First-principles data

crystal, space group, system, theory, ΔHf [eV atom⁻¹], expt.
ordered Mg0.2Zn0.8Co2Si, P4/mmm, -, r2SCAN, -0.26, -
Ge2SiO6, P42/mnm, -, HSE06, -2.03, -
ordered BaGe2.5Si1.5O9, P-6, -, r2SCAN, -2.46, -
KBiO3 (potassium bismuthate), P6322, -, HSE06, -1.10, -
L21 Ru2VGe, -, -, PBEsol, -0.37, -
Ag2BiBrClF3, P-1, -, HSE06, -1.48, -
chalcopyrite GaAs0.5P0.5, -, -, r2SCAN, -0.48, -
ordered Cs0.5Rb0.5LaThTiO6, P1, -, r2SCAN, -3.39, -
SrGeF6 (strontium hexafluorogermanate), R-3, -, r2SCAN, -3.33, -
TiTaO3N, P21/c, -, HSE06, -2.58, -
MnVO3-I, -, -, r2SCAN, -2.40, -
CuAl2VN4, I-42m, -, r2SCAN, -1.03, -
Y2O2(CO3) (yttrium dioxycarbonate), Cmcm, -, r²SCAN+D4, -3.10, -
AcTiO3, I4/mcm, -, r2SCAN, -3.52, -
BaLaHOF2, P4/nmm, -, r²SCAN+rVV10, -3.28, -
Ni12GaTe20Br3, P-3m1, -, r²SCAN+rVV10, -0.29, -
La4O4SeS2, Amm2, -, r²SCAN+rVV10, -3.18, -
LiAl2PN4, Pmn21, -, r²SCAN+rVV10, -1.37, -
CdS (cadmium(II) sulfide), P63/mmc, -, r²SCAN+rVV10, -0.72, "CdS (P63mc): formation enthalpy = -161.9 kJ/mol (single crystal, 298 K)"
Th3PuTiN5, Imm2, -, r2SCAN, -1.69, -
MgCd2Te3, Cmc21, -, r²SCAN+rVV10, -0.68, -
Ni8AgBe3Si4, Pm-3m, -, r2SCAN, -0.37, -
GaCrSe3, R3m, -, r²SCAN+rVV10, -0.76, -
Cu3PSe3S, Pmn21, -, r2SCAN, -0.25, -
SrPdO3, Cmcm, -, r²SCAN+rVV10, -1.67, -
Mg2Sc7InTiTe14Se2, R3m, -, r²SCAN+rVV10, -1.23, -
Cs3CuWSeS4, P21/m, -, r²SCAN+rVV10, -1.06, -
NaSn6Ge24MoTe32, Cm, -, r²SCAN+rVV10, -0.09, -
Sr2WO5, Pnma, -, HSE06, -2.74, -
ordered AgAu2Ga1.5Al1.5O6, C2/m, nonmagnetic calculation, HSE06, -1.61, -
Sr2ZrTi2O8, C2, -, r2SCAN, -3.45, -
InGeSiAs, Cc, -, r2SCAN, -0.09, -